Simulation summary

[r2SCAN] cubic AuMoZr₂ in Fm3̄m, (001) plane strained biaxially by +3%: V/N = 19.6 Å^3/atom